HSE06 gives Pb4Zr3TiO12 (R3m) (remark: with spin-orbit coupling) an E_hull (compound itself excluded from the hull) of 58 meV atom⁻¹. r2SCAN gives Na4Ga3Ti3O12I (P-43n) an E_hull (compound itself excluded from the hull) of 30 meV atom⁻¹. r2SCAN predicts that Sc2PtB3C3Bi (R3) (remark: with spin-orbit coupling) has an E_hull (compound itself excluded from the hull) of 131 meV atom⁻¹. r²SCAN+rVV10 gives Sc3SiB5 (P-62m) an E_hull (compound itself excluded from the hull) of 24 meV atom⁻¹ and a Fermi-level density of states of 0.26 per eV per atom. r2SCAN gives K2InGaSn4 (Cc) an E_hull (compound itself excluded from the hull) of -5 meV atom⁻¹. r2SCAN predicts that Ru2PaY2 (Immm, orthorhombic) has an E_hull (compound itself excluded from the hull) of -94 meV atom⁻¹ and a Fermi-level density of states of 1.01 per eV per atom. r²SCAN+rVV10 predicts that Sb2O2ClF (Pc, monoclinic) has an E_hull (compound itself excluded from the hull) of 22 meV atom⁻¹. r²SCAN+D4 gives Y2HPO2 (Cmcm, orthorhombic) an E_hull (compound itself excluded from the hull) of 45 meV atom⁻¹.